Calculated properties

Calculations on Na on Ba's site in Ba3(PO4)2 (R-3m) (site 6c at 0 0 0.21, in the growth that favours it most) with r²SCAN with HSE06 band edges yield a formation energy with Fermi level in mid gap of -1.07 eV.
Calculations on Zr2Fe2Al (Cmmm) with r²SCAN + spin-orbit coupling yield an orbital moments (spins along c, Zr) of -0.012 μB, an orbital moments (spins along c, Fe) of 0.049 μB, an orbital moments (spins along c, Al) of -0.002 μB, an orbital moments (spins along a, Zr) of -0.013 μB, an orbital moments (spins along a, Fe) of 0.046 μB and an orbital moments (spins along a, Al) of -0.002 μB.
With r²SCAN+U+rVV10, we obtain for RbFe2AuBr8 (No. 2) an electron mass (at 3° from the normal to the bc plane) of 12 m_e and an electron mass (at 3° from b) of 18 m_e.
Calculations on tetragonal PbClF(001) grown on tetragonal PrOI(001) with r²SCAN+rVV10 with HSE06 band edges (remark: 4f levels left out; this method missed its lab check) yield a conduction offset (film less substrate) of -1.01 eV.
With r2SCAN, we obtain for TiTaFe2Ir2Al2 (No. 115) a quadrupole coupling size (Ir) of 32.2 MHz and a highest NQR line (Ir) of 17.8 MHz.
Calculations on nitrogen substituting for oxygen in ZrCuSiAs-type LaZnAsO (No. 129) (at the chemical potential limit most favorable to the defect) with r²SCAN with HSE06 band edges yield a formation energy with Fermi level at valence band top (charge 0) of 1.31 eV and a formation energy with Fermi level at valence band top (charge -1) of 1.33 eV.
With r²SCAN + spin-orbit coupling, we obtain for CoNi2Pt3 (Cmmm) an orbital moments (spins along c, Co) of 0.109 μB and an orbital moments (spins along a, Co) of 0.062 μB.
With r²SCAN with HSE06 band edges, we obtain for SiO2 on Si(111), graded model (remark: the glass was annealed by switching bonds; this method missed its lab check) a hole barrier of 3.49 eV and a photoemission threshold of 3.68 eV.
Calculations on molybdenum substituting for vanadium in AgVO3·H2O (No. 62) with r²SCAN+rVV10 with HSE06 band edges yield a transition level above valence band (+1/0) of 2.35 eV, a transition level below conduction band (+1/0) of 0.98 eV and a transition level below conduction band (0/-1) of 0.61 eV.
With HSE06 + spin-orbit coupling, we obtain for electron carriers in Sr6ScAl(BO3)6 (No. 148) (remark: The electrons are so heavy that they may hop rather than move in bands, which the calculation assumes) a highest power factor over relaxation time (300 K) of 3.0 ×10¹⁰ W/(m K² s), a highest power factor over relaxation time (600 K) of 2.2 ×10¹⁰ W/(m K² s) and a highest power factor over relaxation time (900 K) of 2.4 ×10¹⁰ W/(m K² s).
With r²SCAN+rVV10, we obtain for the 197Au Mössbauer spectrum of CuAuTe4 (P2/c) a quadrupole splitting (Au) of 2.27 mm/s, a field gradient Vzz (Au) of 21.1 ×10²¹ V/m² and a field gradient's asymmetry (Au) of 0.28.
Calculations on Sc2AlCrS6 (No. 146) with r²SCAN + spin-orbit coupling yield an orbital moments (spins along c, Cr) of -0.018 μB and an orbital moments (spins along a, Cr) of -0.017 μB.
With r2SCAN, we obtain for gold-197 Mössbauer spectra of Ba2Au6ZnSi (No. 225) a quadrupole splitting (Au) of -3.34 mm/s, a field gradient Vzz (Au) of -31.5 ×10²¹ V/m² and a field gradient's asymmetry (Au) of 0.00.
Calculations on Ni5AuZn4 (No. 123) with r2SCAN yield a field gradient Vzz (Au) of 2.26 ×10²¹ V/m², a field gradient's asymmetry (Au) of 0.00, a quadrupole coupling size (Au) of 29.9 MHz and a highest NQR line (Au) of 15.0 MHz.
Calculations on holes in TiGeO3 (No. 87) with r²SCAN+U + spin-orbit coupling yield a highest power factor over relaxation time (900 K) of 29 ×10¹⁰ W/(m K² s).
With r²SCAN + spin-orbit coupling, we obtain for InCrTaO6 (No. 102) an orbital moments (spins along c, Cr) of -0.028 μB.
With r²SCAN+rVV10, we obtain for 1L-WSSe (S side down) contacted by IrTe2 a change of vacuum level on adding the sheet of -0.835 eV.
Calculations on CuNbO3 (No. 14) with GW (G0W0@r²SCAN) yield a calculated band gap of 1.5 eV. Experimentally, CuNbO3 (phase not stated) has a band gap of 2.0 eV (approximate).
With r²SCAN + spin-orbit coupling, we obtain for VF3 (vanadium trifluoride) (No. 14) a magnetic anisotropy constant of 0.060 MJ/m³ and a magnetic anisotropy energy of 0.019 meV per magnetic atom.
With r2SCAN, we obtain for NiPt4Cu3 (I4/mmm) a field gradient Vzz (Pt) of 5.89 ×10²¹ V/m² and a field gradient's asymmetry (Pt) of 0.21.
Calculations on NASICON-type CsZP with r2SCAN yield an electron Frohlich coupling of 5.54.
Calculations on HgSb2 (No. 63) with r²SCAN+rVV10 yield a field gradient Vzz (Hg) of -21.9 ×10²¹ V/m², a field gradient's asymmetry (Hg) of 0.16, a quadrupole coupling size (Hg) of 205 MHz and a highest NQR line (Hg) of 103 MHz.
Calculations on AgTa2Se2S4 (C2/m) with r²SCAN+rVV10 yield a formation energy of -0.8 eV per atom.
Calculations on holes in Rb2Au3Tl (No. 51) with HSE06 + spin-orbit coupling yield a highest power factor over relaxation time (300 K) of 0.17 ×10¹⁰ W/(m K² s), a highest power factor over relaxation time (600 K) of 0.26 ×10¹⁰ W/(m K² s) and a highest power factor over relaxation time (900 K) of 0.67 ×10¹⁰ W/(m K² s).